thallium copper hafnium selenide (Tl$_2$Cu$_2$Hf$_3$Se$_8$) (space group C2/m) / r2SCAN+rVV10 / smallest principal value of the lattice thermal conductivity tensor at room temperature from the Boltzmann transport equation with r²SCAN 0.44 W m⁻¹ K⁻¹ / wave-like tunneling fraction of the lattice thermal conductivity at room temperature from r2SCAN with van der Waals corrections 12 % / r2SCAN+vdW average phonon linewidth-to-frequency ratio at room temperature 2.9 % / highest-to-lowest directional ratio of lattice thermal conductivity κ$_l$ at room temperature obtained by solving the BTE with r2SCAN force constants 4.69 / κ-weighted median phonon MFP (r2SCAN, BTE, 300 K) 11.4 nm / mean κ$_{lat}$ at room temperature with no phonon–isotope scattering (r2SCAN phonon BTE) 1.19 W m⁻¹ K⁻¹
LaI$_2$F (space group P6$_3$/mmc) / r2SCAN+D4 / smallest principal value of the lattice thermal conductivity tensor at room temperature from the Boltzmann transport equation with r²SCAN 0.58 W m⁻¹ K⁻¹ / r2SCAN Boltzmann-equation mean phonon linewidth relative to frequency at room temperature 2.2 % / κ$_{lat}$ anisotropy (most conductive over least conductive direction) at room temperature in r2SCAN with a dispersion correction 6.9 / κ-weighted median phonon MFP (r2SCAN, BTE, 300 K) 20.7 nm / mean κ$_{lat}$ at room temperature with no phonon–isotope scattering (r2SCAN phonon BTE) 2.84 W m⁻¹ K⁻¹ / lattice thermal conductivity along the most conductive direction at room temperature (dispersion-corrected r2SCAN) 4.0 W m⁻¹ K⁻¹
calcium magnesium antimonide (CaMg$_2$Sb$_2$) (space group P$\bar{3}$m1) / r2SCAN+rVV10 / smallest principal value of the lattice thermal conductivity tensor at room temperature from the Boltzmann transport equation with r²SCAN 5.51 W m⁻¹ K⁻¹ / r2SCAN Boltzmann-equation mean phonon linewidth relative to frequency at room temperature 1.3 % / highest-to-lowest directional ratio of lattice thermal conductivity κ$_l$ at room temperature obtained by solving the BTE with r2SCAN force constants 1.10 / κ-weighted median phonon MFP (r2SCAN, BTE, 300 K) 50.3 nm / mean κ$_{lat}$ at room temperature with no phonon–isotope scattering (r2SCAN phonon BTE) 5.96 W m⁻¹ K⁻¹ / κ$_L$ along the highest-κ direction at room temperature (r2SCAN, BTE) 6.08 W m⁻¹ K⁻¹
zirconium iodide (ZrI$_2$) (space group Pmn2$_1$) / r2SCAN+rVV10 / smallest principal value of the lattice thermal conductivity tensor at room temperature from the Boltzmann transport equation with r²SCAN 0.72 W m⁻¹ K⁻¹ / relative coherence contribution to the lattice thermal conductivity at room temperature (BTE, r2SCAN) 1 % / r2SCAN+vdW average phonon linewidth-to-frequency ratio at room temperature 1.1 % / κ$_{lat}$ anisotropy (most conductive over least conductive direction) at room temperature in r2SCAN with a dispersion correction 10.6 / κ-weighted median phonon MFP (r2SCAN, BTE, 300 K) 44.6 nm / mean κ$_{lat}$ at room temperature with no phonon–isotope scattering (r2SCAN phonon BTE) 4.56 W m⁻¹ K⁻¹
antifluorite K$_2$Te / r2SCAN+rVV10 / smallest principal value of the lattice thermal conductivity tensor at room temperature from the Boltzmann transport equation with r²SCAN 2.88 W m⁻¹ K⁻¹ / relative coherence contribution to the lattice thermal conductivity at room temperature (BTE, r2SCAN) 2 % / r2SCAN Boltzmann-equation mean phonon linewidth relative to frequency at room temperature 2.1 % / highest-to-lowest directional ratio of lattice thermal conductivity κ$_l$ at room temperature obtained by solving the BTE with r2SCAN force constants 1.00 / κ-weighted median phonon MFP (r2SCAN, BTE, 300 K) 25.6 nm / mean κ$_{lat}$ at room temperature with no phonon–isotope scattering (r2SCAN phonon BTE) 2.91 W m⁻¹ K⁻¹
HT-CoLiO₂ / r2SCAN+U / smallest principal value of the lattice thermal conductivity tensor at room temperature from the Boltzmann transport equation with r²SCAN 8.40 W m⁻¹ K⁻¹ / highest-to-lowest directional ratio of lattice thermal conductivity κ$_l$ at room temperature obtained by solving the BTE with r2SCAN force constants 4.91 / mode-averaged phonon linewidth normalized by frequency at room temperature with the r2SCAN meta-GGA 1.4 % / κ$_L$ along the highest-κ direction at room temperature (r2SCAN, BTE) 41.27 W m⁻¹ K⁻¹ / κ-weighted median phonon MFP (r2SCAN, BTE, 300 K) 29.4 nm / mean κ$_{lat}$ at room temperature with no phonon–isotope scattering (r2SCAN phonon BTE) 30.75 W m⁻¹ K⁻¹
potassium beryllium phosphide (K$_4$BeP$_2$) (space group R$\bar{3}$m) / r2SCAN+rVV10 / smallest principal value of the lattice thermal conductivity tensor at room temperature from the Boltzmann transport equation with r²SCAN 1.52 W m⁻¹ K⁻¹ / r2SCAN Boltzmann-equation mean phonon linewidth relative to frequency at room temperature 4.0 % / highest-to-lowest directional ratio of lattice thermal conductivity κ$_l$ at room temperature obtained by solving the BTE with r2SCAN force constants 1.14 / κ-weighted median phonon MFP (r2SCAN, BTE, 300 K) 14.1 nm / mean κ$_{lat}$ at room temperature with no phonon–isotope scattering (r2SCAN phonon BTE) 1.66 W m⁻¹ K⁻¹ / κ$_L$ along the highest-κ direction at room temperature (r2SCAN, BTE) 1.72 W m⁻¹ K⁻¹
ytterbium bromide (YbBr$_2$) (space group Pnnm) / r2SCAN+rVV10 / smallest principal value of the lattice thermal conductivity tensor at room temperature from the Boltzmann transport equation with r²SCAN 0.93 W m⁻¹ K⁻¹ / wave-like tunneling fraction of the lattice thermal conductivity at room temperature from r2SCAN with van der Waals corrections 8 % / r2SCAN+vdW average phonon linewidth-to-frequency ratio at room temperature 3.9 % / highest-to-lowest directional ratio of lattice thermal conductivity κ$_l$ at room temperature obtained by solving the BTE with r2SCAN force constants 1.31 / κ-weighted median phonon MFP (r2SCAN, BTE, 300 K) 12.7 nm / mean κ$_{lat}$ at room temperature with no phonon–isotope scattering (r2SCAN phonon BTE) 1.08 W m⁻¹ K⁻¹
radium strontium arsenide (RaSrAs$_2$) (space group P$\bar{6}$m2) / r2SCAN+rVV10 / smallest principal value of the lattice thermal conductivity tensor at room temperature from the Boltzmann transport equation with r²SCAN 2.82 W m⁻¹ K⁻¹ / relative coherence contribution to the lattice thermal conductivity at room temperature (BTE, r2SCAN) 2 % / r2SCAN Boltzmann-equation mean phonon linewidth relative to frequency at room temperature 1.9 % / highest-to-lowest directional ratio of lattice thermal conductivity κ$_l$ at room temperature obtained by solving the BTE with r2SCAN force constants 1.11 / κ-weighted median phonon MFP (r2SCAN, BTE, 300 K) 27.7 nm / mean κ$_{lat}$ at room temperature with no phonon–isotope scattering (r2SCAN phonon BTE) 3.04 W m⁻¹ K⁻¹
KAgMgTe2 (space group I-4m2) / r2SCAN+rVV10 / smallest principal value of the lattice thermal conductivity tensor at room temperature from the Boltzmann transport equation with r²SCAN 0.49 W m⁻¹ K⁻¹ / relative coherence contribution to the lattice thermal conductivity at room temperature (BTE, r2SCAN) 10 % / highest-to-lowest directional ratio of lattice thermal conductivity κ$_l$ at room temperature obtained by solving the BTE with r2SCAN force constants 1.73 / κ-weighted median phonon MFP (r2SCAN, BTE, 300 K) 8.7 nm / mean κ$_{lat}$ at room temperature with no phonon–isotope scattering (r2SCAN phonon BTE) 0.74 W m⁻¹ K⁻¹ / four-phonon scattering fraction for heat-carrying modes at room temperature from the Boltzmann transport equation with r2SCAN 26 %